Calculated properties

Calculations on a surface Ti atom (bonded to 8 Si, and to C of the adsorbate; 0.1 Å below the adsorbate-free surface's top heavy atom) beside reacted GaMe3 (split into C2H6Ga (on Si and Ti) and CH3 (on Si and Ti)) on pristine C54 TiSi<sub>2</sub>(001) (coverage 0.64 per nm²) with RPBE ΔSCF on r²SCAN+rVV10 geometries (remark: its lab check passed, but had no case like this; the thin slab distorts; the surface is metastable, as it has a lower form; its calibration, in a metal, may not carry over; other products may be lower) yield a Ti 2p3/2 binding energy (referenced to the Fermi level, calibrated to one measured line) of 453.69 eV.

With RPBE ΔSCF on r²SCAN+rVV10 geometries, we obtain for a surface Ti atom (bonded to 2 O and 3 N, and to N of the adsorbate; 1.0 Å below the adsorbate-free surface's top heavy atom; one of 2 alike) beside adsorbed atomic N on TiN(111) slab capped by a complete O plane in place of the next N plane, with one O–H bond per three capping O atoms (coverage 1.08 per nm²) (remark: its lab check passed, but had no case like this; an idealized termination; its calibration, in a metal, may not carry over; a bond of the surface opens) a Ti 2p3/2 binding energy (referenced to the Fermi level, calibrated to one measured line) of 455.31 eV.